Simulation summary

| Compound | Case | Functional | Remark | Ni 2p3/2 chemical shift referenced to the substrate's own Ni 2p3/2 line [eV] | Initial-state Ni 2p3/2 chemical shift referenced to the substrate signal [eV] | Ni 2p3/2 core-level shift from the substrate line (final-state part only) [eV] |
|---|---|---|---|---|---|---|
| bare NiSi(010), in the setting Pnma, whose b is the shortest axis | surface Ni atom (bonded to H and 5 Si, and to Ge of the adsorbate; 0.2 Å above the adsorbate-free surface's top heavy atom) beside reacted GeH4 (split into GeH3 (on Ni and Si) and H (on Si)), coverage 0.89 per nm² | r2SCAN ΔSCF on r2SCAN+rVV10 geometries | its lab check passed, but had no case like this; the thin slab distorts; the surface is metastable, as it has a lower form; other products may be lower | -0.62 | -0.39 | -0.23 |